Relaxed structures from a DFT study of Ni(cyclo[CCHCHCHCH])Cp adsorbed on Ni/Si-terminated NiSi(010) (axes b < a < c)

They can include metastable forms and reference structures, such as a clean host or a free molecule. Learned potentials proposed many of the starting structures, and made any amorphous part.

A slab (C10H9Ni61Si60), relaxed in rev-vdW-DF2 with the first 48 atoms held:
140
Lattice="15.2252 0 0 -4.7476 11.3801 0 0 0 25" pbc="T T F"
Ni 6.304 1.151 6
Ni 13.917 1.151 6
Ni 0.941 2.584 6
Ni 8.554 2.584 6
Si 3.21 2.788 6
Si 10.822 2.788 6
Si -1.292 3.429 6
Si 6.32 3.429 6
Ni 2.184 4.944 6
Ni 9.797 4.944 6
Ni 4.434 6.378 6
Ni 12.046 6.378 6
Si -0.91 6.582 6
Si 6.702 6.582 6
Si 2.2 7.222 6
Si 9.813 7.222 6
Ni -1.936 8.738 6
Ni 5.677 8.738 6
Ni 0.314 10.171 6
Ni 7.926 10.171 6
Si 2.582 10.375 6
Si 10.195 10.375 6
Si -1.92 11.015 6
Si 5.693 11.015 6
Si 4.785 0.365 7.682
Si 12.397 0.365 7.682
Si 0.283 1.005 7.682
Si 7.895 1.005 7.682
Ni 2.552 1.209 7.682
Ni 10.164 1.209 7.682
Ni 4.801 2.643 7.682
Ni 12.414 2.643 7.682
Si 0.665 4.158 7.682
Si 8.277 4.158 7.682
Si 3.775 4.798 7.682
Si 11.388 4.798 7.682
Ni -1.569 5.003 7.682
Ni 6.044 5.003 7.682
Ni 0.681 6.436 7.682
Ni 8.294 6.436 7.682
Si 4.157 7.952 7.682
Si 11.77 7.952 7.682
Si -0.345 8.592 7.682
Si 7.268 8.592 7.682
Ni 1.924 8.796 7.682
Ni 9.537 8.796 7.682
Ni -3.439 10.229 7.682
Ni 4.174 10.229 7.682
Si 10.699 2.884 9.216
Si -1.175 3.304 9.21
Si -1.033 6.69 9.207
Si 2.322 7.104 9.223
Si 2.5 10.48 9.233
Si 5.797 10.92 9.235
Ni 13.977 1.056 9.427
Ni 6.235 1.191 9.387
Ni 0.998 2.506 9.377
Ni 8.46 2.625 9.376
Si 3.264 2.699 9.421
Si 6.238 3.474 9.429
Ni 2.237 4.83 9.405
Ni 9.701 4.991 9.392
Ni 4.49 6.3 9.397
Ni 11.948 6.426 9.377
Si 6.766 6.518 9.446
Si 9.732 7.269 9.419
Ni 5.722 8.663 9.372
Ni -2 8.788 9.38
Ni 7.974 10.11 9.371
Ni 0.253 10.211 9.367
Si 10.249 10.33 9.399
Si -1.964 11.069 9.409
Ni -1.566 4.979 10.632
Ni 0.658 6.418 10.638
Ni 10.179 1.194 10.723
Ni 12.38 2.651 10.671
Ni 1.96 8.785 10.686
Ni 4.171 10.252 10.735
Si 11.414 4.733 10.91
Si 4.105 7.991 10.945
Si -0.267 8.505 10.9
Si 12.326 0.362 10.979
Si 7.931 0.951 10.96
Si 0.557 4.125 10.999
Ni -3.432 10.245 11.138
Si 4.858 0.314 11.19
Ni 2.604 1.134 11.246
Ni 4.748 2.617 11.22
Si 8.311 4.164 11.181
Si 3.726 4.821 11.216
Ni 6.031 4.941 11.244
Si 11.772 7.935 11.175
Si 7.249 8.688 11.187
Ni 9.555 8.784 11.175
Si 0.329 1.322 11.29
Ni 8.232 6.476 11.283
Ni 13.627 1.423 12.486
Ni 8.792 2.357 12.543
Ni 1.832 5.211 12.512
Ni 12.294 6.085 12.497
Ni -1.723 8.432 12.543
Si 9.95 10.652 12.524
Ni 6.49 0.891 12.634
Si 11.094 2.695 12.615
Si 13.591 3.778 12.611
Ni 9.974 4.763 12.589
Si -0.593 6.381 12.583
Ni 4.162 6.534 12.607
Si 2.041 7.529 12.627
Ni 5.395 8.955 12.566
Ni 0.567 9.855 12.55
Si 5.572 11.28 12.636
Si 2.888 2.969 12.677
Si 6.574 3.132 12.677
Si 6.383 6.819 12.672
Si 2.882 10.231 12.66
Ni 7.72 10.315 12.726
Si -1.642 10.672 12.7
Si 10.009 7.044 12.773
Ni 0.541 2.93 12.989
Ni 1.258 0.324 13.525
H -3.241 8.549 14.276
C 10.495 10.184 14.345
C 10.96 8.874 14.478
C 2.999 2.757 14.602
C 9.865 7.95 14.725
C 9.053 10.115 14.749
C 1.662 3.44 14.799
H 1.56 4.52 14.921
C 8.693 8.789 14.95
C 2.735 1.346 14.998
H 8.438 10.989 14.983
H 3.883 3.229 15.055
H 3.534 0.646 15.241
C 0.709 2.481 15.181
H 9.987 7.02 15.292
H 7.723 8.431 15.291
C 1.389 1.204 15.386
H -0.297 2.696 15.539
H 1.003 0.421 16.035

A slab (C10H9Ni61Si60), relaxed in rev-vdW-DF2 with the first 48 atoms held:
140
Lattice="15.2252 0 0 -4.7476 11.3801 0 0 0 25" pbc="T T F"
Ni 6.304 1.151 6
Ni 13.917 1.151 6
Ni 0.941 2.584 6
Ni 8.554 2.584 6
Si 3.21 2.788 6
Si 10.822 2.788 6
Si -1.292 3.429 6
Si 6.32 3.429 6
Ni 2.184 4.944 6
Ni 9.797 4.944 6
Ni 4.434 6.378 6
Ni 12.046 6.378 6
Si -0.91 6.582 6
Si 6.702 6.582 6
Si 2.2 7.222 6
Si 9.813 7.222 6
Ni -1.936 8.738 6
Ni 5.677 8.738 6
Ni 0.314 10.171 6
Ni 7.926 10.171 6
Si 2.582 10.375 6
Si 10.195 10.375 6
Si -1.92 11.015 6
Si 5.693 11.015 6
Si 4.785 0.365 7.682
Si 12.397 0.365 7.682
Si 0.283 1.005 7.682
Si 7.895 1.005 7.682
Ni 2.552 1.209 7.682
Ni 10.164 1.209 7.682
Ni 4.801 2.643 7.682
Ni 12.414 2.643 7.682
Si 0.665 4.158 7.682
Si 8.277 4.158 7.682
Si 3.775 4.798 7.682
Si 11.388 4.798 7.682
Ni -1.569 5.003 7.682
Ni 6.044 5.003 7.682
Ni 0.681 6.436 7.682
Ni 8.294 6.436 7.682
Si 4.157 7.952 7.682
Si 11.77 7.952 7.682
Si -0.345 8.592 7.682
Si 7.268 8.592 7.682
Ni 1.924 8.796 7.682
Ni 9.537 8.796 7.682
Ni -3.439 10.229 7.682
Ni 4.174 10.229 7.682
Ni 8.578 2.553 9.35
Si 3.131 2.861 9.269
Si 6.38 3.377 9.283
Si 6.643 6.631 9.292
Si 9.875 7.178 9.296
Ni 0.349 10.124 9.348
Ni 7.891 10.178 9.347
Si 10.147 10.403 9.292
Si -1.863 10.931 9.268
Ni 6.327 1.099 9.383
Ni 13.876 1.159 9.363
Ni 0.884 2.613 9.375
Si 10.834 2.757 9.371
Si -1.326 3.448 9.387
Ni 9.814 4.908 9.351
Ni 2.135 4.984 9.371
Ni 12.084 6.345 9.383
Ni 4.377 6.398 9.406
Si -0.853 6.539 9.43
Si 2.152 7.252 9.406
Ni -1.897 8.673 9.408
Ni 5.639 8.759 9.36
Si 2.612 10.342 9.387
Si 5.658 11.03 9.384
Ni 2.538 1.186 10.792
Ni 4.766 2.651 10.806
Ni 6.046 4.985 10.858
Ni 8.291 6.448 10.862
Ni 9.566 8.785 10.893
Ni -3.436 10.213 10.895
Si 4.704 0.357 10.967
Si 0.292 0.929 10.964
Si 8.236 4.183 10.982
Si 3.748 4.721 11.042
Si 11.755 7.959 11.025
Si 7.306 8.565 10.988
Si 12.41 0.33 11.089
Si 7.912 1.069 11.087
Ni 10.182 1.167 11.13
Ni 12.354 2.627 11.099
Si 0.751 4.194 11.14
Si 11.383 4.81 11.088
Ni -1.545 4.963 11.144
Si 4.232 7.994 11.114
Si -0.297 8.677 11.135
Ni 4.147 10.265 11.149
Ni 0.668 6.474 11.241
Ni 1.989 8.808 11.158
Ni 6.123 1.308 12.447
Ni 1.052 2.403 12.496
Si -1.139 3.184 12.531
Ni 4.582 6.236 12.505
Ni 13.984 0.977 12.579
Si 3.36 2.641 12.626
Ni 8.405 2.666 12.603
Ni 9.665 5.026 12.552
Ni 11.915 6.42 12.591
Si 2.475 6.992 12.634
Ni 5.8 8.601 12.622
Ni -1.989 8.757 12.585
Ni 8.033 10.034 12.58
Si -2.036 11.117 12.607
Si 10.642 2.933 12.671
Si 6.271 3.577 12.659
Si 6.856 6.551 12.658
Si 9.776 7.317 12.664
Ni 0.148 10.34 12.735
Si 10.315 10.33 12.692
Si 2.435 10.664 12.689
Si 5.885 10.851 12.698
Ni 2.276 4.734 12.805
Si -1.057 6.465 12.901
Ni 0.645 8.049 13.383
C 1.144 9.671 14.389
H 3.381 9.272 14.506
C 2.606 10.051 14.525
H 0.622 3.664 14.739
C 0.713 4.747 14.691
C -0.446 5.658 14.698
C 1.887 5.463 14.912
C 1.527 6.871 15.119
C 0.114 6.977 15.103
H 2.854 5.046 15.196
H -1.359 5.292 15.183
C 0.458 10.521 15.277
H -0.622 10.539 15.423
C 2.665 11.093 15.546
H 2.196 7.595 15.58
H -0.468 7.745 15.612
H 8.331 0.181 15.899
C 1.386 11.377 15.962
H 5.854 0.762 16.685

A slab (C10H9Ni61Si60), relaxed in rev-vdW-DF2 with the first 48 atoms held:
140
Lattice="15.2252 0 0 -4.7476 11.3801 0 0 0 25" pbc="T T F"
Ni 6.304 1.151 6
Ni 13.917 1.151 6
Ni 0.941 2.584 6
Ni 8.554 2.584 6
Si 3.21 2.788 6
Si 10.822 2.788 6
Si -1.292 3.429 6
Si 6.32 3.429 6
Ni 2.184 4.944 6
Ni 9.797 4.944 6
Ni 4.434 6.378 6
Ni 12.046 6.378 6
Si -0.91 6.582 6
Si 6.702 6.582 6
Si 2.2 7.222 6
Si 9.813 7.222 6
Ni -1.936 8.738 6
Ni 5.677 8.738 6
Ni 0.314 10.171 6
Ni 7.926 10.171 6
Si 2.582 10.375 6
Si 10.195 10.375 6
Si -1.92 11.015 6
Si 5.693 11.015 6
Si 4.785 0.365 7.682
Si 12.397 0.365 7.682
Si 0.283 1.005 7.682
Si 7.895 1.005 7.682
Ni 2.552 1.209 7.682
Ni 10.164 1.209 7.682
Ni 4.801 2.643 7.682
Ni 12.414 2.643 7.682
Si 0.665 4.158 7.682
Si 8.277 4.158 7.682
Si 3.775 4.798 7.682
Si 11.388 4.798 7.682
Ni -1.569 5.003 7.682
Ni 6.044 5.003 7.682
Ni 0.681 6.436 7.682
Ni 8.294 6.436 7.682
Si 4.157 7.952 7.682
Si 11.77 7.952 7.682
Si -0.345 8.592 7.682
Si 7.268 8.592 7.682
Ni 1.924 8.796 7.682
Ni 9.537 8.796 7.682
Ni -3.439 10.229 7.682
Ni 4.174 10.229 7.682
Si 10.696 2.904 9.204
Si -1.159 3.299 9.203
Si -1.042 6.694 9.199
Si 2.326 7.092 9.212
Si 2.471 10.489 9.212
Si 5.81 10.907 9.215
Ni 13.99 1.049 9.426
Ni 6.225 1.199 9.382
Ni 0.996 2.489 9.396
Ni 8.457 2.634 9.37
Si 3.261 2.691 9.422
Si 6.24 3.484 9.432
Ni 2.24 4.823 9.404
Ni 9.704 4.997 9.392
Ni 4.495 6.295 9.396
Ni 11.946 6.427 9.371
Si 6.768 6.504 9.441
Si 9.729 7.281 9.435
Ni 5.73 8.65 9.368
Ni -2.016 8.793 9.387
Ni 7.985 10.104 9.382
Ni 0.227 10.215 9.377
Si 10.262 10.31 9.433
Si -1.995 11.074 9.427
Ni 12.39 2.67 10.643
Ni -1.56 4.976 10.623
Ni 0.65 6.415 10.616
Ni 1.946 8.778 10.65
Ni 10.175 1.202 10.658
Ni 4.159 10.251 10.671
Si 12.318 0.411 10.928
Si 7.933 0.947 10.933
Si 11.421 4.733 10.919
Si 4.09 7.995 10.924
Si -0.281 8.495 10.903
Si 0.567 4.118 10.995
Si 4.862 0.326 11.191
Ni 4.762 2.624 11.21
Si 8.342 4.131 11.203
Si 3.744 4.838 11.211
Si 11.835 7.944 11.186
Si 7.249 8.677 11.187
Ni 9.567 8.754 11.25
Ni -3.479 10.246 11.223
Ni 2.589 1.143 11.253
Si 0.278 1.202 11.325
Ni 6.055 4.933 11.268
Ni 8.237 6.456 11.27
Ni 13.551 1.435 12.53
Ni 1.832 5.237 12.496
Ni 12.349 6.065 12.518
Ni 5.357 9.003 12.535
Ni 0.597 9.845 12.536
Ni 6.517 0.859 12.629
Ni 8.846 2.27 12.559
Si 11.162 2.622 12.632
Si -1.566 3.777 12.602
Ni 10.012 4.675 12.62
Si -0.538 6.369 12.602
Ni 4.144 6.561 12.605
Si 2.023 7.557 12.62
Ni -1.684 8.415 12.6
Si 2.923 10.204 12.639
Ni 7.594 10.389 12.625
Si 5.464 11.357 12.636
Si 2.908 2.998 12.654
Si 6.613 3.094 12.68
Si 6.36 6.854 12.657
Si 10.117 6.918 12.673
Si 9.86 10.578 12.739
Si -1.61 10.663 12.693
Ni 0.589 2.889 12.948
Ni 1.354 0.387 13.475
C 10.515 10.385 14.447
H -3.249 8.652 14.45
C 3.128 2.847 14.581
C 1.753 3.413 14.821
H 4.005 3.398 14.945
H 1.554 4.48 14.928
C 3.002 1.429 14.964
C 11.233 9.242 14.991
H 3.855 0.765 15.102
C 0.896 2.372 15.2
H 13.675 0.281 15.432
C 1.684 1.151 15.366
C 9.634 10.836 15.521
H -0.126 2.488 15.556
H 1.393 0.325 16.012
C 10.836 9.052 16.303
C 9.835 10.031 16.625
H 11.205 8.278 16.975
H 9.305 10.102 17.574

A slab (C10H9Ni61Si60), relaxed in rev-vdW-DF2 with the first 48 atoms held:
140
Lattice="15.2252 0 0 -4.7476 11.3801 0 0 0 25" pbc="T T F"
Ni 6.304 1.151 6
Ni 13.917 1.151 6
Ni 0.941 2.584 6
Ni 8.554 2.584 6
Si 3.21 2.788 6
Si 10.822 2.788 6
Si -1.292 3.429 6
Si 6.32 3.429 6
Ni 2.184 4.944 6
Ni 9.797 4.944 6
Ni 4.434 6.378 6
Ni 12.046 6.378 6
Si -0.91 6.582 6
Si 6.702 6.582 6
Si 2.2 7.222 6
Si 9.813 7.222 6
Ni -1.936 8.738 6
Ni 5.677 8.738 6
Ni 0.314 10.171 6
Ni 7.926 10.171 6
Si 2.582 10.375 6
Si 10.195 10.375 6
Si -1.92 11.015 6
Si 5.693 11.015 6
Si 4.785 0.365 7.682
Si 12.397 0.365 7.682
Si 0.283 1.005 7.682
Si 7.895 1.005 7.682
Ni 2.552 1.209 7.682
Ni 10.164 1.209 7.682
Ni 4.801 2.643 7.682
Ni 12.414 2.643 7.682
Si 0.665 4.158 7.682
Si 8.277 4.158 7.682
Si 3.775 4.798 7.682
Si 11.388 4.798 7.682
Ni -1.569 5.003 7.682
Ni 6.044 5.003 7.682
Ni 0.681 6.436 7.682
Ni 8.294 6.436 7.682
Si 4.157 7.952 7.682
Si 11.77 7.952 7.682
Si -0.345 8.592 7.682
Si 7.268 8.592 7.682
Ni 1.924 8.796 7.682
Ni 9.537 8.796 7.682
Ni -3.439 10.229 7.682
Ni 4.174 10.229 7.682
Ni 6.288 1.158 9.34
Si 3.2 2.794 9.343
Si -1.29 3.41 9.35
Ni 2.178 4.934 9.349
Si -0.93 6.589 9.336
Si 2.201 7.209 9.334
Ni 0.307 10.164 9.341
Si 2.561 10.392 9.328
Si 10.179 10.354 9.35
Si -1.9 10.999 9.331
Ni 13.911 1.14 9.371
Ni 0.935 2.583 9.388
Ni 8.545 2.581 9.367
Si 10.823 2.766 9.364
Si 6.31 3.446 9.374
Ni 9.798 4.93 9.386
Ni 4.435 6.367 9.369
Ni 12.034 6.375 9.38
Si 6.703 6.564 9.37
Si 9.802 7.214 9.355
Ni -1.951 8.72 9.352
Ni 5.677 8.724 9.387
Ni 7.916 10.155 9.363
Si 5.69 11.01 9.357
Si 4.801 0.362 11.043
Si 12.366 0.383 11.019
Si 0.35 0.941 10.995
Si 7.878 0.983 11.02
Ni 2.602 1.186 11.008
Ni 4.784 2.646 11.016
Si 8.219 4.159 11.034
Si 3.791 4.792 11.036
Si 11.459 4.771 11.001
Ni -1.524 4.986 11.031
Ni 0.665 6.466 10.987
Si 4.086 7.977 11.001
Si -0.345 8.63 11.03
Ni 1.908 8.8 10.989
Ni -3.422 10.211 10.98
Ni 4.129 10.263 11.004
Ni 10.168 1.189 11.051
Ni 12.413 2.651 11.086
Si 0.656 4.195 11.056
Ni 6.059 4.999 11.127
Ni 8.291 6.445 11.058
Si 11.736 7.948 11.074
Si 7.293 8.553 11.056
Ni 9.547 8.765 11.062
Ni 9.792 4.909 12.446
Ni 13.95 1.064 12.47
Ni 0.938 2.531 12.49
Ni 8.512 2.528 12.531
Ni 4.375 6.392 12.537
Ni 5.59 8.736 12.464
Ni 7.913 10.163 12.529
Ni 6.29 1.098 12.6
Ni 2.171 4.943 12.565
Ni 11.989 6.32 12.596
Si -0.989 6.707 12.564
Ni -1.979 8.743 12.571
Ni 0.288 10.148 12.601
Si 3.172 2.869 12.665
Si 10.743 2.887 12.687
Si -1.22 3.334 12.698
Si 6.364 3.35 12.701
Si 6.646 6.699 12.734
Si 2.235 7.225 12.677
Si 9.825 7.154 12.74
Si 2.546 10.407 12.692
Si 10.189 10.406 12.654
Si -1.855 10.999 12.681
Si 5.761 10.961 12.669
C 13.255 3.724 14.37
Ni 11.253 4.507 14.375
C 7.529 6.698 14.479
C 9.059 6.972 14.51
H 12.178 1.75 14.666
C 12.32 2.786 14.979
H 6.969 7.495 15.001
C 7.37 5.376 15.144
H -1.29 5.738 15.104
C 9.689 5.695 15.121
H 9.29 7.853 15.131
C -1.917 4.86 15.234
H 6.395 4.929 15.348
C 8.565 4.828 15.474
H 8.684 3.858 15.96
H 10.357 5.948 15.951
C 11.786 3.381 16.159
C 12.401 4.655 16.305
H 11.07 2.927 16.841
H 12.193 5.371 17.098

A slab (C10H9Ni61Si60), relaxed in rev-vdW-DF2 with the first 48 atoms held:
140
Lattice="15.2252 0 0 -4.7476 11.3801 0 0 0 25" pbc="T T F"
Ni 6.304 1.151 6
Ni 13.917 1.151 6
Ni 0.941 2.584 6
Ni 8.554 2.584 6
Si 3.21 2.788 6
Si 10.822 2.788 6
Si -1.292 3.429 6
Si 6.32 3.429 6
Ni 2.184 4.944 6
Ni 9.797 4.944 6
Ni 4.434 6.378 6
Ni 12.046 6.378 6
Si -0.91 6.582 6
Si 6.702 6.582 6
Si 2.2 7.222 6
Si 9.813 7.222 6
Ni -1.936 8.738 6
Ni 5.677 8.738 6
Ni 0.314 10.171 6
Ni 7.926 10.171 6
Si 2.582 10.375 6
Si 10.195 10.375 6
Si -1.92 11.015 6
Si 5.693 11.015 6
Si 4.785 0.365 7.682
Si 12.397 0.365 7.682
Si 0.283 1.005 7.682
Si 7.895 1.005 7.682
Ni 2.552 1.209 7.682
Ni 10.164 1.209 7.682
Ni 4.801 2.643 7.682
Ni 12.414 2.643 7.682
Si 0.665 4.158 7.682
Si 8.277 4.158 7.682
Si 3.775 4.798 7.682
Si 11.388 4.798 7.682
Ni -1.569 5.003 7.682
Ni 6.044 5.003 7.682
Ni 0.681 6.436 7.682
Ni 8.294 6.436 7.682
Si 4.157 7.952 7.682
Si 11.77 7.952 7.682
Si -0.345 8.592 7.682
Si 7.268 8.592 7.682
Ni 1.924 8.796 7.682
Ni 9.537 8.796 7.682
Ni -3.439 10.229 7.682
Ni 4.174 10.229 7.682
Si 10.727 2.873 9.248
Si -1.2 3.332 9.232
Si -1.044 6.682 9.22
Si 2.313 7.12 9.219
Si 2.495 10.48 9.226
Ni 0.236 10.214 9.345
Si 5.789 10.925 9.25
Ni 13.967 1.075 9.369
Ni 6.245 1.189 9.376
Ni 0.99 2.518 9.39
Ni 8.478 2.629 9.411
Si 3.249 2.724 9.41
Si 6.265 3.475 9.423
Ni 2.224 4.868 9.364
Ni 9.731 4.984 9.357
Ni 4.479 6.305 9.389
Ni 11.941 6.418 9.409
Si 6.739 6.526 9.399
Si 9.749 7.27 9.408
Ni 5.712 8.651 9.408
Ni -2.011 8.801 9.363
Ni 7.975 10.111 9.38
Si 10.251 10.318 9.423
Si -1.989 11.091 9.448
Ni 12.404 2.652 10.738
Ni -1.574 4.979 10.714
Ni 0.644 6.469 10.661
Ni 1.926 8.792 10.655
Ni 4.161 10.214 10.737
Ni 10.186 1.196 10.776
Si 7.949 0.93 10.946
Si 0.594 4.205 10.924
Si -0.321 8.549 10.925
Si 12.359 0.396 10.962
Si 11.372 4.717 10.989
Si 4.042 7.916 11.017
Si 4.833 0.336 11.146
Ni 4.763 2.651 11.147
Ni 8.277 6.491 11.144
Si 0.3 1.081 11.176
Si 8.356 4.185 11.183
Si 3.734 4.885 11.181
Ni 6.043 4.967 11.201
Si 11.839 7.974 11.169
Si 7.269 8.645 11.169
Ni 9.562 8.766 11.21
Ni -3.471 10.263 11.23
Ni 2.613 1.17 11.311
Ni 13.695 1.372 12.546
Ni 8.684 2.392 12.527
Ni 1.826 5.227 12.513
Ni 12.262 6.161 12.477
Ni 5.412 8.914 12.527
Ni 0.591 9.876 12.547
Ni 6.479 0.866 12.573
Si 11.038 2.628 12.597
Ni 0.79 2.771 12.597
Si -1.357 3.689 12.63
Si -0.636 6.395 12.607
Si 6.322 6.808 12.634
Si 1.933 7.56 12.59
Ni -1.732 8.486 12.63
Ni 7.713 10.311 12.619
Si 10.089 7.022 12.718
Si 2.896 10.238 12.667
Si 9.927 10.625 12.671
Si -1.621 10.73 12.718
Si 5.588 11.228 12.653
Si 3.058 3.102 12.777
Si 6.39 3.122 12.77
Ni 9.986 4.717 12.793
Ni 4.07 6.511 12.856
Ni 7.575 5.139 13.314
C 4.015 3.686 14.401
C 9.032 5.682 14.414
C 5.564 3.591 14.464
C 3.74 5.165 14.592
C 9.453 7.131 14.566
H 8.681 7.91 14.617
C 6.111 4.985 14.763
C 4.923 5.888 14.78
H 2.774 5.508 14.968
H 5.914 2.849 15.2
H 3.551 3.124 15.234
C 9.944 4.941 15.198
H 4.956 6.86 15.279
H 9.909 3.864 15.354
C 10.558 7.13 15.527
H 6.725 5.082 15.668
C 10.857 5.834 15.863
H 11.071 8.025 15.875
H 11.67 5.514 16.514
